Q: What does DFT (r2SCAN) give for KBiF4 [R-3m]?
A: The calculated band-gap energy is 5.24 eV.